Simulation summary

We ran RPBE ΔSCF on r²SCAN+rVV10 geometries on a surface Mo atom (bonded to H and 10 Mo, and to Si of the adsorbate; level with the adsorbate-free surface's top heavy atom; one of 4 alike) beside the adsorbed product of the step Si2H6 → SiH3* + SiH3* on bare (110)-oriented molybdenum surface (surface coverage 0.89 nm⁻²) (remark: its lab check passed, but had no case like this; the product may have lower forms) and found that its core-level Mo 3d5/2 binding energy (from the Fermi level, calibrated to one measured line) is 227.66 eV and its core-level Mo 3d5/2 binding-energy shift (relative to the substrate's own line) is -0.24 eV.